r2SCAN meta-GGA gives wurtzite AlN with Be on 25% of the cation sites and Hf on 25% of the cation sites (stress-free, one quasi-random Al24Be12Hf12N48 cell, single domain) (remark: the same calculation in r2SCAN+rVV10 missed its lab check) a piezo coefficient d33 of 19.8 pm/V, a piezo coefficient d31 of -7.4 pm/V, a piezo coefficient d15 of 0.1 pm/V and a d33,f (clamped film, along c) of 12.55 pm/V.
rev-vdW-DF2 gives the elementary step Ru(CH3CH(CH2)CH3)Cl(CO)3* → Ru(CH3C(CH2)CH3)Cl(CO)3* + H* over RuAl(100) with Al termination (remark: this method missed its lab check; the barrier may be too low, as DFT didn't follow the whole path; a much lower path may exist; no saddle was found on the path) a maximum energy along the proposed reaction path, relative to the adsorbed reactant of 1.22 eV.
DD-PBE0 on HSE06 geometries gives a vacancy of O next to a vacancy of O in monoclinic ZrO2 in P21/c (charge -1, spin 1/2, on the O site with 4 Zr at a mean 2.21 Å and the O site with 4 Zr at a mean 2.21 Å, about Ci symmetry, nucleus: Zr with 7 O at 2.03 to 2.29 Å, 3.93 Å from the atom with the most spin, mean of 2 alike) (remark: hardly checked against measurements for such a metal; the orbital term is left out, and may be large; the isotropic part lacks core polarization) a ⁹¹Zr dipolar hyperfine term T (A∥ = a_iso + 2T) of -0.18 MHz.
r²SCAN+rVV10//rev-vdW-DF2 gives the dissociation step *COH → *OH + *C on the (111) facet of Mo (remark: the same calculation in rev-vdW-DF2 missed its lab check) an activation energy from the adsorbed reactant of 0.36 eV.
LAK on r²SCAN geometries gives an O atom (bonded to 1 In and 2 Ga at 1.85 to 2.10 Å) (the lower in coupling of 2 such) in non-crystalline InGaZnO4 (defect-free quenched configuration #2) (remark: such values missed their lab check; a learned potential made the glass) an electric quadrupole coupling constant C_Q of the O-17 nucleus of 4.77 MHz.
a collision-limit estimate on CCSD(T)//PBE0-D3(BJ) gives the gas-phase reaction Cr(C6H6)(CO)3 → Cr(C6H6)(CO)2 + CO (remark: not checked against measurements; a ground state's spin is unsure; the program warned about an electronic state) an upper bound on log10(k∞/s⁻¹) at 200 °C of -3.8, an upper bound on log10(k∞/s⁻¹) at 300 °C of 0.2 and an upper bound on log10(k∞/s⁻¹) at 400 °C of 3.0.
r²SCAN + Boltzmann transport with a constant mean free path gives Ni2Ta9S6 in P-62m (DFT-r2SCAN optimised crystal structure) (remark: this method missed its lab check; so anisotropic that a polycrystal's value can lie far from the mean) an ordinary Hall coefficient for B ∥ a and ωcτ ≪ 1 at 295 K (RH < 0 for electrons) of -6.93 ×10⁻¹⁰ m³/C, a weak-field ordinary Hall constant at 295 K for a c-axis field (positive if hole-like) of -17.6 ×10⁻¹⁰ m³/C and an orientation-averaged normal Hall coefficient at 295 K (low field, negative for n-type conduction) of -10.5 ×10⁻¹⁰ m³/C.
TASK predicts that interstitial H near the interface of nitrided SiO2 on 4H-SiC(11-20) (6.8 Å into the 4H-SiC from interface 2, bonded to 1 C at charge +1, bonded to 4 Si at charge -1) (remark: one site in one model; the same calculation in HSE06 missed its lab check) has an effective correlation energy U_eff at charge state 0 of -1.47 eV.
DD-PBE0 on HSE06 geometries gives the nitrogen vacancy paired with hydrogen in an interstitial position in h-boron nitride (at the measured lattice, charge -1, spin 1/2, about Cs symmetry, nucleus: B with 3 N at 1.44 to 1.47 Å, 2.67 Å from the atom with the most spin, mean of 2 alike) a ¹¹B Fermi contact term A_iso of 1.77 MHz, an A_dip(¹¹B) (A∥ = A_iso + 2A_dip) of 0.82 MHz, a boron-11 quadrupole coupling constant (QCC) of 3.60 MHz and a spin-up minus spin-down electron count in the atom's Voronoi cell of 0.014 electrons.
r²SCAN+rVV10 predicts that one He atom in fluorosilicate glass (SiOF) with 7% F (modelled as Si36F8O68) (at one cell's lowest site, centred 2.91 Å from the nearest atom of the undisturbed glass, closest contact He to O 2.92 Å, at rest) (remark: the glass is a bond-switching model) has a harmonic wavenumber ν̃ of the highest-frequency guest mode in a rigid glass matrix of 140 cm⁻¹, a 2nd highest harmonic vibrational wavenumber of the guest in the rigid glass of 100 cm⁻¹ and a 3rd highest harmonic vibrational wavenumber of the guest in the rigid glass of 70 cm⁻¹.
HSE06 hybrid DFT gives zirconium-site carbon in hafnium zirconate in P21 (ordered alloy, chemical potentials referenced to the elemental phases) (remark: a hybrid suits this metal reservoir poorly; not checked against measurements) a formation energy (charge -3, Fermi level at VBM) of 22.48 eV and a formation energy (charge -4, Fermi level at VBM) of 27.71 eV.
rev-vdW-DF2 gives the elementary step BH2OC(CH3)(CHC(CH3)(O))* → BHOC(CH3)(CHC(CH3)(O))* + H* over the Ru(0001) slab a r(B···H) of the scissile bond in the transition structure of 1.91 angstrom, an absolute value of the transition-state imaginary frequency, frozen slab of 280 cm⁻¹ and a total net Bader charge of the adsorbed species in the TS geometry of -0.83 e.
HSE06 hybrid DFT predicts that silicon-site palladium in GeSi3 in P-4m2 (ordered alloy, Wyckoff 1c, site NN: 4 Si, d_avg = 2.36 Å) has a shortest Pd–Si bond length, q = +1 of 2.36 angstrom, a magnitude of the Pd displacement from its lattice site for defect charge +1 of 0.08 angstrom, a shortest Pd–Si bond length, q = 0 of 2.32 angstrom, a magnitude of the Pd displacement from its lattice site for defect charge 0 of 0.26 angstrom, a shortest Pd–Si bond length, q = -1 of 2.32 angstrom and a magnitude of the Pd displacement from its lattice site for defect charge -1 of 0.20 angstrom.
r2SCAN meta-GGA predicts that interstitial Na in zinc-blende AlP in F-43m has a Bader charge of the Na atom in charge state +1 of 0.78 e.
DFT-LDA gives In-doped wurtzite AlN with In on 8.33% of cation sites, filling adjacent (0001) planes one after another (fully relaxed Al44In4N48 supercell, single-domain) (remark: not checked against measurements) a second-order elastic constant C11 of 373 GPa, a second-order elastic constant C12 of 139 GPa, a second-order elastic constant C13 of 111 GPa, a second-order elastic constant C33 of 364 GPa and a second-order elastic constant C44 of 105 GPa.
r2SCAN meta-GGA predicts that a complex of added F and an N dangling bond (two Si nearest neighbors) in the vicinity of the Si4O5N2/Si(001) interface (within non-crystalline Si4O5N2, 4.5 Å from interface no. 2) (remark: one site in one model; the site was built around H, so may be tight; a lower structure may be missing; not checked against measurements) has a binding energy relative to an isolated F atom with the Fermi level at the Si valence band maximum (positive = bound) of 2.29 eV, a dissociation energy to release a free F atom with the Fermi level at midgap of Si (positive if bound) of 1.91 eV and a F binding energy with respect to the isolated atom, Fermi energy at the conduction-band edge of Si (positive if binding is favourable) of 1.53 eV.